Simulation summary

α-cristobalite SiO2(101) with 4.9 F per nm², then modified (O replaced by 2 F: 3.7 per nm²), recoil ejection of OSiF3 from the surface, 1.63 nm² cell, 0 K, one simulation of a 13.1 eV kick along the outward normal to the whole OSiF₃ unit, which is anchored by 1 O-Si bond and whose O sits 2.54 Å below the top atom
functional: r2SCAN molecular dynamics
maximum atomic displacement in the slab as the OSiF₃ clears the surface: 2.28 Å